r²SCAN gives NiGaSi (#216) a density ρ of 6.26 g/cc, a ΔE vs. competing phases of 24 meV atom⁻¹, an energy of cohesion of 4.40 eV atom⁻¹ and a density of states at the Fermi energy of 0.30 per eV per atom.
r2SCAN+rVV10 predicts that Ag16CuIn15Te24Se8 (P1) has a modulus of rigidity (G) of 11 GPa and a modulus of elasticity of 31 GPa.
r²SCAN predicts that chalcopyrite BeGeP2 (spin-paired calculation) has a cell volume per atom of 17.5 Å3/atom.
r2SCAN+rVV10 predicts that Cd3BeS4 (I-42m) has a total magnetic moment per atom of 0.00 μB/atom.
r²SCAN predicts that TaFePt6 (#123) has a cell volume per atom of 15.2 Å3/atom.
r2SCAN with the RPA's correction predicts that Pd5InAl2 (#139) has a mean formation energy of a set of vacancies (RPA-corrected) of 1.01 eV.
HSE gives KLaTe2 (R-3m) a calculated band gap of 2.20 eV.
r2SCAN+rVV10 predicts that the (100) Eu11Zn6Sb12 surface (#12) has an E_surf of 0.73 J/m^2.
r²SCAN gives ScZr4N5 (#87) (temperature: 1800, phases: crystal) an AIMD crystal volume at 1800 K of 12.51 Å3/atom.
r2SCAN+rVV10 gives IrSb2C3O3F13 (#2) a bulk modulus of 12 GPa.
a search for hops corrected in HSE06 (with a learned potential, which alone relaxed some or all structures) gives wolframite-type manganese(II) molybdate (#13) (remark: here with no correction for the supercell's size) a 3D migration barrier of interstitial H (HSE06) of 0.933 eV.
r²SCAN predicts that C15 SrIr2 has a density ρ of 13.73 g/cc, a ΔE vs. competing phases of 52 meV atom⁻¹, an energy of cohesion of 5.67 eV atom⁻¹ and a density of states at the Fermi energy of 0.63 per eV per atom.
HSE gives BiSbS3 (#62) a calculated direct gap E_g^dir of 1.85 eV.
a fit to the RPA's screening (on r2SCAN's bands) predicts that Li6ZnO4 (P42/nmc) has an inverse screening radius of 1.35 Å⁻¹.
DD-r2SCANH with spin-orbit coupling gives Ba2CdSe3 (#62) an E_g^dir − E_g (DD-r2SCANH) of 0.00 eV.
HSE predicts that BaMn2O3 (Immm) has a calculated band gap of 2.70 eV.
r2SCAN+rVV10 predicts that MgCd2ZnSe4 (#121) has a bulk modulus of 56 GPa.
PBE0 predicts that BaS4O13 (#15) has a calculated direct gap E_g^dir of 7.92 eV, a density ρ of 2.84 g/cc and a ΔE vs. competing phases of -27 meV atom⁻¹.
HSE gives Y2O2(O2) (#12) a calculated band gap of 5.74 eV.
r2SCAN+rVV10 gives CsBiCl4 (#36) a modulus of rigidity (G) of 6 GPa and a modulus of elasticity of 16 GPa.
r²SCAN gives the (011) Mn2FeGa3 surface (#64) an E_surf of 1.62 J/m^2.
r²SCAN predicts that Rb5NdO4 (#59) (remark: 4f moments left out) has a total magnetic moment per atom of 0.00 μB/atom.
r²SCAN gives the (103) α-ThSi2-type lanthanum disilicide surface an E_surf of 0.84 J/m^2.
r2SCAN+rVV10 predicts that LiTi3Te6 (P-3m1) has a cell volume per atom of 25.8 Å3/atom.
r²SCAN gives Zn3Ga2Se6 (#146) a bulk modulus of 46 GPa.
r2SCAN+U predicts that NaZn(SO4)F (#15) has a density ρ of 3.65 g/cc and a ΔE vs. competing phases of -10 meV atom⁻¹.
r²SCAN gives Sc4AlN3 (#194) a modulus of rigidity (G) of 111 GPa and a modulus of elasticity of 267 GPa.
r²SCAN gives Vac_Se^{×} in CuAlSnSe4 (#82) a vacancy-induced change in total magnetic moment of 0.00 μB.
r2SCAN+rVV10 predicts that Y5GeTe4 (#87) has a ΔH_f of -1.54 eV atom⁻¹.
r²SCAN gives Ti2Si (#189) a density ρ of 4.38 g/cc, a ΔE vs. competing phases of 1 meV atom⁻¹, an energy of cohesion of 5.39 eV atom⁻¹ and a density of states at the Fermi energy of 0.47 per eV per atom.
r2SCAN, harmonic predicts that AgHg2BSe4 (#82) has a minimum optical phonon frequency at q = 0 (r2SCAN, imaginary given as negative) of 14 cm-1, a frequency of the top phonon branch at Γ at the r2SCAN level, ignoring LO-TO splitting of 532 cm-1, a softest cell-doubling zone-boundary phonon in r2SCAN (imaginary frequencies given as negative) of 15 cm-1, a largest imaginary phonon frequency (r2SCAN, given as negative, 0 if none) of 0 cm-1, a maximum phonon energy ħω_max (r²SCAN) of 552 cm-1 and an average phonon frequency (r2SCAN) of 163 cm-1.
r2SCAN+rVV10, against HSE06's band edges predicts that Ni_i in InGeSe3 (#162) has a donor transition level below the conduction band minimum of 0.54 eV and a min(E_T − E_V, E_C − E_T) for the deepest defect level of 0.54 eV.